DFT results

When Au$_3$CuGa$_2$ (010) in Pmmn, orthorhombic (10.7 Å thick layer) is calculated with GAM (remark: doubtful: it includes the strain energy of another functional's geometry), the surface energy γ is 0.58 J/m2. We ran DFT (r2SCAN) on the (110) surface of TaSe4 in P4/mcc (12.5 Å film) and found that its surface energy γ is 0.07 J/m2. When Sr$_2$CaBN$_3$ (110) in P4/mmm, tetragonal (10.4 Å thick layer) is calculated with DFT (r2SCAN), the surface energy γ is 0.55 J/m2. We ran DFT-PBEsol on the (010) surface of Rh4NiZn in C2/m (7.9 Å film) and found that its surface energy γ is 2.81 J/m2. We ran DFT-PBEsol on HfZr$_4$Zn (110) in P4/mmm, tetragonal (8.9 Å thick layer) and found that its surface energy γ is 1.68 J/m2. When the (100) surface of TaMo6 in I4/mmm (4.7 Å film) is calculated with EAM (force field), the surface energy γ is 2.48 J/m2. When the (001) surface of AuSn2 in C2/c (6.4 Å film) is calculated with vdW-DF2 (remark: doubtful: it includes the strain energy of another functional's geometry), the surface energy γ is 0.27 J/m2. When the (10-10) surface of Ti3Ir2NiGa3 in P-62m (18.4 Å film) is calculated with r²SCAN+rVV10, the surface energy γ is 2.81 J/m2. We ran SevenNet-l3i5 (machine-learned potential) on YScIn$_2$N$_4$ (010) in P2$_1$/m, monoclinic (5.0 Å thick layer) and found that its surface energy γ is 1.69 J/m2. When InGa$_4$As$_2$Sb$_3$ (100) in I$\bar{4}$m2, tetragonal (8.5 Å thick layer) is calculated with hybrid DFT (HSE06) (remark: doubtful: it includes the strain energy of another functional's geometry), the surface energy γ is 0.49 J/m2. When V$_2$ZnN (10$\bar{1}$0) in P6$_3$/mmc, hexagonal (5.0 Å thick layer) is calculated with HISS (remark: doubtful: it includes the strain energy of another functional's geometry), the surface energy γ is 2.15 J/m2. When Ta$_2$NbGa$_2$ (100) in P4/mbm, tetragonal (3.4 Å thick layer) is calculated with SevenNet-l3i5 (machine-learned potential), the surface energy γ is 2.36 J/m2. We ran MACE-MPA-0 (machine-learned potential) on titanium aluminide (010) in Pmma, orthorhombic (13.5 Å thick layer) and found that its surface energy γ is 1.47 J/m2. When CoNi$_4$Al$_5$ (100) in C2/m, monoclinic (11.7 Å thick layer) is calculated with DFT-PBEsol, the surface energy γ is 2.17 J/m2. When the (11-20) surface of Sc4HfAl2 in R-3m (9.6 Å film) is calculated with DFT-PBEsol, the surface energy γ is 1.42 J/m2. When the (010) surface of Pb2CdSeTe2 in Imm2 (12.4 Å film) is calculated with DFT (r2SCAN), the surface energy γ is 0.15 J/m2.